Calculated properties

wollastonite-1A (CaSiO₃), (001) facet by r²SCAN -> ionization potential (IP) 6.09 eV
Ti-Ni-Pd compound Ti₂NiPd₅ (Cmcm) by r²SCAN -> compression modulus 200 GPa
Li₂Ba₃(O₂)₄ (P1̄) by r²SCAN -> hole self-trapping energy 1.40 eV, separation between the STH level and the top of the valence band 2.93 eV
strontium titanium oxide Sr₄Ti₅O₁₄ (C2/m) by r2SCAN+U -> net magnetization 0.00 μ_B/atom